DFT results

rhombohedral Co₂AgSn₄(10-11) in R-3m, 10.7 Å film by LDA → density of states N(E) averaged over approximately EF ± 0.2 eV 0.777 states/eV per atom
trigonal CoAs₂O₆(11-20) in P-31m, 7.2 Å film by PBEsol+SOC (remark: not the ground state) → largest on-site spin moment 2.590 Bohr magnetons, highest atom-resolved orbital moment mL in absolute value 0.264 Bohr magnetons
monoclinic Mg₂ZnHgF₄ in P2/m by r²SCAN → D_calc 4.931 g cm⁻³, mean nearest-neighbour (NN) spacing 2.236 Å
orthorhombic U₄B₃C₅ in Pmm2, Sc_U defect (site 1 of 4), 25% Sc by r2SCAN+SOC → density of states N(E) averaged over approximately EF ± 0.4 eV 0.927 states/eV per atom
orthorhombic Co₅Ag₃ in Cmmm by EAM (force field) → bulk modulus B0 158 GPa
Ga7As6Sb in Imm2, neutral As vacancy (site 3 of 3), 28-atom cell by PBEsol → calculated occupied-unoccupied gap 0.000 eV
orthorhombic ZnSiN₂ in Pna2₁, vanadium at the Si position, 1 in 8 by BEEF-vdW → total spin moment ms of the cell 0.999 Bohr magnetons, largest on-site spin moment 0.928 Bohr magnetons
monoclinic Ti₅N in C2/c by MACE-MPA-0 (machine-learned potential) → Voigt–Reuss–Hill shear modulus 33.55 GPa, modulus of elasticity (Hill average) 93.04 GPa, maximum zone-centre vibrational frequency of the computational cell 521.3 cm⁻¹, ν (Hill average) 0.386, longitudinal wave velocity of the polycrystalline aggregate 6.222 km/s, polycrystalline shear wave velocity 2.677 km/s
Ta3S2 in I4/mmm, W substituting for Ta (10-fold site), 1 in 15 by r2SCAN+D3(BJ) → density of states N(E) averaged over approximately EF ± 0.4 eV 0.456 states/eV per atom
ZrCoSi in P4/nmm by LDA (remark: doubtful: it includes the strain energy of another functional's geometry) → formation enthalpy -0.93 eV/atom
tetragonal In₄BiTe₂ in I4₁/amd, Sb_Bi defect, 1 in 4 by MS0 (remark: doubtful: it includes the strain energy of another functional's geometry) → ΔE_sub -0.01 eV
LaIrSbO in P4/nmm, (100) surface, 10.5 Å film by vdW-DF-C09 (remark: doubtful: it includes the strain energy of another functional's geometry) → γ_surf 1.40 J/m^2
orthorhombic HgZn₅S₃Se₃ in Pmm2, V_Se⁰ defect (site 2 of 3), 24-atom cell, from the pure elements by PBEsol → ΔEf 3.14 eV
CuAlSeTe in Cc by MS0 → me* 0.14 m0
rhombohedral Al₇P₃As₄ in R3m, As_Al⁰ defect (site 1 of 7), 42-atom cell, from the pure elements by HSE06 (remark: doubtful: it includes the strain energy of another functional's geometry) → ΔEf 2.93 eV
orthorhombic Y₃CuO(100) in Cmcm, 5.3 Å film by HSE06 → density of states N(E) averaged over approximately EF ± 0.4 eV 0.722 states/eV per atom
Fe4Pt4Ni in I4/mmm by LDA → magnetization M 1.46 μ_B/atom
Hf2Ta3 in C2/m by PET-OMat-S (machine-learned potential) (remark: without LO-TO splitting) → highest optical phonon frequency at Γ 129 cm⁻¹
rhombohedral Y₄RuIr₂ in R-3m, Irᵢ⁰ defect, 28-atom cell by r²SCAN → density of states N(E) averaged over approximately EF ± 0.4 eV 0.451 states/eV per atom
Y2Ir5P2 in P4/mmm, neutral P interstitial, 36-atom cell, from the pure elements by r²SCAN → ΔEf 3.50 eV
monoclinic Zn₂SnAs₃(010) in Cc, 6.1 Å film by PET-MAD-S 1.6 (machine-learned potential) → γ_surf 0.72 J/m^2
tetragonal Ag₆SnSb in P4/mmm, Mg_Sn defect, 1 in 4 by PET-OMat-S (machine-learned potential) → ΔE_sub -0.58 eV
Mg3Y3Pd2Au in P-62m, (10-10) surface, 12.9 Å film by r²SCAN → mean nearest-neighbour (NN) spacing 2.819 Å, film thickness (nucleus to nucleus) 11.48 Å, min. internuclear distance 2.710 Å
HfTi3C2As2 in P3m1 by r²SCAN → unit-cell edge length a 3.280 Å, c 11.96 Å